DFT results

Compound & System & Functional & Remark & Result \\
\hline
clean amorphous InGaZnO4 & surface O atom (bonded to 3 Zn, and to Ga of the adsorbate; 1.6 Å below the adsorbate-free surface's top heavy atom) beside intact adsorbed GaEt3, surface coverage 0.86 nm⁻² & r2SCAN+rVV10 & one small patch, and a learned potential made the glass; partly dissociated, with a bond stretched by over 18%; at best metastable, as a reacted form is lower & shortest bond length O-Zn 1.96 Å; longest bond length O-Zn 2.10 Å; bond length O-Ga (to the adsorbate) 1.94 Å \\
fluorinated wurtzite ZnO(10-10), with 11.9 F per nm² & surface O atom (bonded to 4 Zn; 1.7 Å below the adsorbate-free surface's top heavy atom) beside reacted HCOOH (split into CHO2 (on Zn) and H (on O)), surface coverage 0.75 nm⁻² & r2SCAN+rVV10 & the surface is metastable, as it has a lower form; other products may be lower & shortest bond length O-Zn 1.87 Å; longest bond length O-Zn 2.15 Å \\